Within transition-state theory on rev-vdW-DF2//r2SCAN+rVV10, tetrakis(tert-butoxo)hafnium adsorbed on pristine amorphous Al2O3 (1.11 nm² surface unit cell, gas-phase pressure of 10 Pa) (remark: this method missed its lab check on desorption; crowded by its periodic images; one patch of a glass that a learned potential made) is found to have a log10(equilibrium coverage) of the molecularly adsorbed species at 250 °C, as a fraction of sites and with reactions neglected of 0.0. Within transition-state theory on rev-vdW-DF2//r2SCAN+rVV10, bis(acetylacetonato)dioxomolybdenum adsorbed on a full inhibitor layer of acetic acid (bound by AcOH → C2H3O2* + ½ H2; 7.4 per nm²) on bare W(110) (1.48 nm² cell, gas at 10 Pa) (remark: not checked against measurements; with estimated vibrations) is found to have a log10(equilibrium coverage) of the molecularly adsorbed species at 250 °C, as a fraction of sites and with reactions neglected of -8.8. Within transition-state theory on r2SCAN+rVV10, bis(tert-butylimido)bis(dimethylamido)molybdenum adsorbed on H-capped silicon (100)-(2×1) surface, one H on each atom of the dimers (2.36 nm² surface unit cell, gas-phase pressure of 10 Pa) (remark: not checked against measurements) is found to have a log10(equilibrium coverage) of the molecularly adsorbed species at 250 °C, as a fraction of sites and with reactions neglected of -9.9. H2O adsorbed on a full inhibitor layer of N,N-dimethylaniline (bound by PhNMe2 → C8H10N* + ½ H2; 1.9 per nm²) on clean ruthenium (0001) surface (1.57 nm² surface unit cell, gas-phase pressure of 10 Pa) was studied in transition-state theory on optB88-vdW//r2SCAN+rVV10 (remark: r2SCAN+rVV10 missed its lab check on layers' densities and losses), where its log10(equilibrium coverage) of the molecularly adsorbed species at 250 °C, as a fraction of sites and with reactions neglected equals -6.6.